PBEsol predicts that the band of the C-C stretch of CH3 bonded to C (mixed with the N-C stretch of CH2 bonded to C and N; the lower in wavenumber of 2 such; 2 modes per cell) at the reacting site after the step Si-H* + Hf(NEtMe)4 → Si-Hf(NEtMe)3* + HNEtMe on (2×1)-reconstructed Si0.5Ge0.5(100) surface with each dimer atom capped by a single H (1.2 nm² per periodic cell) (remark: one random arrangement of the alloy; the product may have lower forms) has an ω_harm (intensity-weighted mean) of 883 cm^-1.
r2SCAN+rVV10 predicts that the band of the symmetric N-H stretch of weakly hydrogen-bonded NH2 bonded to two Mo (one mode per cell) at the reacting site after the step NH3 → NH2* + H* (NH3 dissociates at a bond to H) on θ_O = 0.5 ML on Mo(110), threefold hollow sites, (2×1) (1.1 nm² per periodic cell) (remark: such values missed their lab check in r2SCAN+rVV10; the product may have lower forms) has a harmonic wavenumber of 3379 cm^-1 and a harmonic freq. (deuterated, H → D) of 2442 cm^-1.